DFT results

Calculations on intermetallic LaPt<sub>10</sub>Bi (Pmmm) with r2SCAN yield an EFG tensor eigenvalue V<sub>zz</sub> for La of 13.2 ×10²¹ V/m², a lanthanum electric field gradient (EFG) asymmetry parameter of 0.09, a magnitude of e²qQ/h at the La site of 65.7 MHz, a highest pure quadrupole resonance frequency of lanthanum of 14.1 MHz, an EFG tensor eigenvalue V<sub>zz</sub> for Bi of 51.2 ×10²¹ V/m² and a bismuth electric field gradient (EFG) asymmetry parameter of 0.15.

With r2SCAN, we obtain for intermetallic Cu<sub>2</sub>Ag<sub>2</sub>Zn<sub>3</sub> (C2/m) a bulk elastic modulus of 118 GPa.